DFT results

According to r²SCAN+rVV10//rev-vdW-DF2, the reaction Al(acac)(CH3)* → Al(acac)* + CH3* on Al/Rh-terminated RhAl(110) (acac: acetylacetonate) (remark: this method puts whole depositions too far uphill) has a reaction energy at infinite separation of the adsorbed species of 0.24 eV. At the DFT-r2SCAN level, the Al termination of θ-CuAl<sub>2</sub>(100) at an adsorbate coverage of one H atom per simulation cell (as-cut spacing of 1.09 Å from the top layer to the (Al) layer below, A = 115 Å² per surface cell) (remark: not checked against measurements; the bare face reconstructs in this cell) shows a fraction of reflected electrons with conserved in-plane wavevector of 0.70 and a fraction of electron reflection that is interband of 0.26. At the DFT-r2SCAN level, the La_Al substitution in the TiN(001)/amorphous Al<sub>2</sub>O<sub>3</sub>/TiN(001) sandwich containing 5.2 extra O per nm² (3.6 Å from the electrode's outer plane at interface 1, in the amorphous Al2O3, at a site bonded to 1 N + 5 O, 8.6×10¹³ per cm²) (remark: one site in one model; the defect moves or rebonds away from this site; includes a wider rearrangement of the stack; only its sign was checked against measurements) shows a change in electron barrier height, ΔΦ<sub>B</sub>,n (positive = higher EWF) of -0.94 eV. According to DFT-r2SCAN, an O atom (neighbours Ga at 1.87 Å (which has 4 O), Ga at 1.89 Å (3 O), Zn at 1.94 Å (4 O); 3.09 Å from the defect) at an O vacancy (charge +1; the missing O was bonded to 2 Ga and 1 Zn; nearest metals Ga at 1.8 Å, Zn at 2.5 Å, Ga at 2.7 Å, Zn at 3.6 Å and Ga at 3.7 Å) in a-Ga-Zn-O (cation ratio Ga:Zn = 1:1) (remark: a learned potential made the glass; this form is never the stable one in HSE06) has an integrated s spin density within the atom's PAW sphere of 0.008 electrons and a p-orbital spin population in the atom's PAW sphere of 0.044 electrons. At the optB88-vdW//r²SCAN+rVV10 level, the reaction Hf(NMe2)4 → HfC8H24N4(H)* (in which the surface's O-H bond parts, with what it took from the surface in brackets; Hf(NMe2)4 = tetrakis(dimethylamido)hafnium) at a full inhibitor layer of butanethiol (bound by BuSH + OH* → C4H9S* + H2O; 3.3 per nm²), less one molecule per cell, on amorphous HfO<sub>2</sub> with 6.7 OH/nm² (A = 1.19 nm² per cell) (remark: not checked against measurements; one patch of a glass that a learned potential made) shows a reaction energy from the separated reactants to the adsorbed products of -2.20 eV. At the DD-PBE0 on HSE06 geometries level, In incorporated on the Si sublattice (InSi) in 4H-silicon carbide (space group P6<sub>3</sub>mc) (4H polytype, charge 0, spin 1/2, on the hexagonal site of Si, about C1 symmetry, nucleus: C with 3 Si at 1.85 to 1.86 Å and 1 In at 2.18 Å, with the most spin) shows a ¹³C Fermi contact term a of 22.6 MHz, a ¹³C anisotropic hyperfine parameter b (A∥ = a + 2b) of 26.5 MHz and a local spin population from Voronoi analysis of 0.270 electrons. At the scalar-relativistic r²SCAN level, a pair of neutral Cr and Xe atoms in vacuum (b = 0 trajectory on the lowest electronic state found, as a function of relative translational energy) (remark: not checked against measurements) shows a classical turning point at 1000 eV of 0.619 Å and a classical turning point at 3000 eV of 0.440 Å. According to HSE06 at r²SCAN's lattice, C on Si's site next to Hf on Si's site in α-quartz SiO2 (space group P3221) (charge 0, C1 symmetry) (remark: the structure may be metastable in r2SCAN) has a ⟨d(C–O)⟩ over 3 O neighbors of the defect C of 1.375 Å. At the DFT-PBEsol level, perovskite-type BaZrO<sub>3</sub> ((001) film, -3% epitaxial strain, I4/mcm structure) (remark: not checked against measurements) shows a strain energy relative to the unstrained cell of 115.0 meV per formula unit and an average biaxial stress (+ tensile, − compressive) of -9.1 GPa. According to ωB97M-V/SMD//B3LYP-D4, the aqueous cleavage of the Ge-H bond of Ge(SiH3)3-H (a cluster model of SiGe) by F⁻ (3 further explicit waters, etchant at 1 mol/L, direct path with no adduct) (remark: this method missed its lab check) has an electronic energy of the entrance-channel complex relative to the separated-reactant asymptote of -23.7 kJ/mol, an electronic energy of the first transition state relative to the separated reactants (Ge-F forms, Ge-O forms and Ge-H breaks) of 130.6 kJ/mol, an E<sub>el</sub>(INT, bond broken, new group on the center) − E<sub>el</sub>(separated reactants) of 120.6 kJ/mol, a relative electronic energy of TS2 (H transfer, separated reactants as zero) of 130.3 kJ/mol and a ΔE<sub>elec</sub> of the product complex vs. separated reactants of 15.3 kJ/mol. At the r²SCAN-D4//ωB97X-D3(BJ) level, gaseous Al(NH2)2 (name: diamidoaluminium) (remark: not checked against measurements) shows a vertical ionization potential of 7.85 eV, an adiabatic ionization energy (AIE) of 6.77 eV, an EA (vertical) of 0.57 eV, an EA_adiab of 0.87 eV and an anion VDE of 1.15 eV. At the RPBE on r²SCAN geometries level, Si diffusion via vacancies in MoSi<sub>2</sub> (molybdenum disilicide) (space group I4/mmm) (self-diffusion) (remark: not checked against measurements; activation energies built on it missed their lab check) shows a barrier to migration parallel to the (001) plane of 0.52 eV and an upper limit on the migration energy for diffusion in all three dimensions of 1.14 eV.